Computed values

Formula & Space group & Case & Functional & Remark & Principal ²⁵Mg hyperfine value (smallest in size) [MHz] & Principal ²⁵Mg hyperfine value (middle in size) [MHz] & Principal ²⁵Mg hyperfine value (largest in size) [MHz] \\
\hline
BN & F$\bar{4}$3m, #216 & $\mathrm{Mg_{B}}$-$\mathrm{H_{i}}$, charge +1, spin 1/2, about Cs symmetry, nucleus: Mg with 4 N at 1.83 to 1.86 Å, part of the defect, 1.86 Å from the atom with the most spin & HSE06 & probably depends on the cell's size; the isotropic part lacks core polarization & 3.69 & 12.5 & 12.7 \\
MgO & Fm-3m & Cu on Mg's site, charge +1, spin 1, about Oh symmetry, nucleus: Mg with 6 O at 2.08 to 2.11 Å, 2.98 Å from the atom with the most spin, mean of 12 alike & HSE06 & the isotropic part lacks core polarization & 0.21 & 0.53 & 0.59 \\